DFT results

B6 Ba7 Nb1 O18 [R-3], at a temperature of 300 K / r2SCAN meta-GGA / cutoff frequency for 50% of the phonon heat transport in 100 nm grains: 39 1/cm / cutoff frequency for 90% of the phonon heat transport in 100 nm grains: 186 1/cm
Bi1 Ca1 N1 Sr2 [P4/mmm], at a temperature of 300 K / r2SCAN+rVV10 / cutoff frequency for 50% of the phonon heat transport in 100 nm grains: 87 1/cm / cutoff frequency for 90% of the phonon heat transport in 100 nm grains: 315 1/cm
Al1 Br4 Cu1 [P-42c], at a temperature of 300 K / r2SCAN+rVV10 / cutoff frequency for 50% of the phonon heat transport in 100 nm grains: 28 1/cm / cutoff frequency for 90% of the phonon heat transport in 100 nm grains: 60 1/cm
Ba3 O9 Pd1 Sn2 [P-3m1], at a temperature of 300 K / r2SCAN meta-GGA / cutoff frequency for 50% of the phonon heat transport in 100 nm grains: 101 1/cm / cutoff frequency for 90% of the phonon heat transport in 100 nm grains: 473 1/cm
CuRhO2 [P63/mmc], at 300 K / r2SCAN meta-GGA / cutoff frequency for 50% of the phonon heat transport in 100 nm grains: 158 1/cm / cutoff frequency for 90% of the phonon heat transport in 100 nm grains: 258 1/cm
Yb(OH)2Cl [P21/m], at 300 K / r2SCAN+rVV10 / cutoff frequency for 50% of the phonon heat transport in 100 nm grains: 73 1/cm / cutoff frequency for 90% of the phonon heat transport in 100 nm grains: 167 1/cm
CrVAsO6 [P42nm], at 300 K / r2SCAN+U / cutoff frequency for 50% of the phonon heat transport in 100 nm grains: 147 1/cm / cutoff frequency for 90% of the phonon heat transport in 100 nm grains: 327 1/cm
Gd1 O4 Ru1 [C2/c], at a temperature of 300 K / r2SCAN meta-GGA / cutoff frequency for 50% of the phonon heat transport in 100 nm grains: 82 1/cm / cutoff frequency for 90% of the phonon heat transport in 100 nm grains: 366 1/cm
Mn1 S6 Sc2 Zr1 [R3], at a temperature of 300 K / r2SCAN meta-GGA / cutoff frequency for 50% of the phonon heat transport in 100 nm grains: 64 1/cm / cutoff frequency for 90% of the phonon heat transport in 100 nm grains: 171 1/cm
Ca1 Sc2 Te4 [P2/m], at a temperature of 600 K / r2SCAN+rVV10 / cutoff frequency for 50% of the phonon heat transport in 100 nm grains: 57 1/cm / cutoff frequency for 90% of the phonon heat transport in 100 nm grains: 120 1/cm
Cr1 Cu3 S4 [P-43m], at a temperature of 300 K / r2SCAN meta-GGA / cutoff frequency for 50% of the phonon heat transport in 100 nm grains: 51 1/cm / cutoff frequency for 90% of the phonon heat transport in 100 nm grains: 85 1/cm
ScSeS [C2/m], at 300 K / r2SCAN meta-GGA / cutoff frequency for 50% of the phonon heat transport in 100 nm grains: 74 1/cm / cutoff frequency for 90% of the phonon heat transport in 100 nm grains: 196 1/cm